| Formula | System | Method | Remark | Calculated gap between the doped cell's filled and empty bands (at the sampled k-points) [eV] |
|---|---|---|---|---|
| F-43m ZnTe with [Ga_Zn] = 1.1×10²¹ cm⁻³ (6.25% of Zn sites) | ordered doping with neutral centers, lattice parameters constrained to undoped r2SCAN+rVV10 values, excluding spin-orbit coupling | HSE06 on r2SCAN geometries | not checked against measurements; its carriers are neither clearly free nor bound | 0.193 |
| GaAs (F-43m) with F on 3.12% of the As sites (6.9×10²⁰ cm⁻³) | periodic array of neutral dopants, at the undoped r2SCAN lattice, site symmetry mm2, no spin-orbit coupling | LAK on r2SCAN geometries | not checked against measurements; other states lie between the host-like edges | 1.262 |